Calculated properties

We ran r2SCAN+rVV10 on the reaction Hf(NMe2)4 → Hf(NMe2)3* + NMe2* (Hf(NMe2)4 = tetrakis(dimethylamido)hafnium) at a full inhibitor layer of (tert-butyl)(dimethylamino)dimethylsilane (bound by SiMe2(tBu)(NMe2) → SiC8H20N* + ½ H2; 2.0 per nm²) on clean tungsten (110) surface (1.48 nm² periodic slab model) (remark: the inhibitors move aside, over an unknown barrier) and found that its Hf–N distance between the reacting atoms in the transition state is 2.66 Å and its N–W distance between the reacting atoms in the transition state is 2.49 Å.
When the reaction [C5H4N]* + HfCp2Me2 → Me* + [C5H4N]Hf(C5H5)2Me* (HfCp2Me2 = bis(cyclopentadienyl)dimethylhafnium) at a full inhibitor layer of pyridine (bound by pyridine → C5H4N* + ½ H2; 4.7 per nm²), less one molecule per cell, on clean copper (111) surface (1.48 nm² periodic slab model) is calculated with r2SCAN+rVV10 (remark: an unconfirmed saddle), the Hf–N distance between the reacting atoms in the transition state is 2.38 Å, the Hf–C distance between the reacting atoms in the transition state is 2.62 Å and the C–Cu distance between the reacting atoms in the transition state is 2.30 Å.
When the reaction HfCp(NMe2)3 → Hf(C5H5)(NMe2)2* + NMe2* (HfCp(NMe2)3 = (cyclopentadienyl)tris(dimethylamido)hafnium) at a full inhibitor layer of butyl(dimethylamino)dimethylsilane (bound by SiMe2(nBu)(NMe2) → SiC8H20N* + ½ H2; 1.9 per nm²) on clean ruthenium (0001) surface (1.57 nm² periodic slab model) is calculated with r2SCAN+rVV10 (remark: the inhibitors move aside, over an unknown barrier), the Hf–N distance between the reacting atoms in the transition state is 3.38 Å and the N–Ru distance between the reacting atoms in the transition state is 2.18 Å.
When the reaction N-H* + HfCl4 → N-HfCl3* + HCl at a full inhibitor layer of phenol (bound by phenol → C6H5O* + H*; 1.7 per nm²), less one molecule per cell, on a-Si₃N₄ slab terminated by NH₂ (4.3 nm⁻²) and NH (4.3 nm⁻²) (1.16 nm² periodic slab model) is calculated with r2SCAN+rVV10 (remark: one patch of a glass that a learned potential made; the slab has a lower form), the Hf–N distance between the reacting atoms in the transition state is 2.34 Å, the N–H distance between the reacting atoms in the transition state is 1.04 Å, the Hf–Cl distance between the reacting atoms in the transition state is 3.32 Å and the H–Cl distance between the reacting atoms in the transition state is 2.10 Å.